Simulation summary

Formula & Space group & System & Method & Remark & Result \\
\hline
CaIn6Ga & P4/mmm & - & r2SCAN & - & cell length a 6.823 angstrom; unit-cell edge length c 4.353 angstrom \\
(100)-oriented MoNb$_{3}$CN$_{2}$ surface & Immm & film thickness 8.7 Å & HISS & - & calculated band gap E$_{g}$ 0.00 eV \\
HfTiV2O8 & - & (100) film, about 10 Å thick (on the ordered crystal's own axes), with S for the outermost O & HSE06 & doubtful: the k-mesh, or the interpolation on it, may be too coarse & work function Φ 6.37 eV \\
rhombohedral Sn$_{2}$AsTe (11$\bar{2}$0) surface & R3m & slab thickness = 8.2 Å & SCAN+rVV10 & - & calculated band gap E$_{g}$ 0.00 eV \\
orthorhombic rubidium difluoroiodate (100) surface & Pca2$_{1}$ & slab thickness = 4.2 Å & HSE06 & - & calculated band gap E$_{g}$ 5.86 eV \\
trigonal Cu$_{2}$Au$_{7}$ & P$\bar{3}$1m & - & PBEsol & - & cell volume per atom 16.2 A^3/atom \\
tetragonal Hf$_{5}$MnRh$_{4}$ (110) surface & P4/mmm & slab thickness = 9.0 Å & r2SCAN & - & magnetic moment per atom 0.27 μB/atom \\
auricupride (AuCu$_{3}$) & - & point defect $\mathrm{In_{Au}}$, sublattice concentration 1/8 & r2SCAN & - & electronic density of states near the Fermi level (within about 0.4 eV) 0.297 states/eV per atom \\
Ba2ScTaO6 & P4/mmm & neutral O interstitial, 40-atom cell, from the pure elements & HSE06 & doubtful: it includes the strain energy of another functional's geometry & formation enthalpy 0.99 eV \\
Ni5Cu & P-6m2 & (11-20) surface, 7.4 Å film & HSE06 & doubtful: it includes the strain energy of another functional's geometry & γ$_{surf}$ 1.68 J m⁻² \\
tetragonal Nb$_{3}$Au$_{2}$ (110) surface & I4/mmm & slab thickness = 4.8 Å & PBEsol & - & work function Φ 4.59 eV \\
CrFe3Sb4 & P-3m1 & (10-10) surface, 3.4 Å film & HSE06 & - & calculated band gap E$_{g}$ 0.00 eV \\
cubic BaZn (110) surface & Pm$\bar{3}$m & slab thickness = 11.3 Å & r2SCAN & - & work function Φ 2.48 eV \\
TaNi5 & P-1 & - & r2SCAN & - & electronic density of states near the Fermi level (within about 0.4 eV) 0.884 states/eV per atom \\
monoclinic K$_{2}$H$_{6}$CoP$_{2}$O$_{8}$ & C2/m & - & PBEsol & - & highest spin moment of any atom 2.566 μB \\
triclinic Mg$_{2}$CuAs$_{2}$O$_{8}$ & P$\bar{1}$ & - & SevenNet-l3i5 (machine-learned potential) & - & formation energy -1.65 eV per atom \\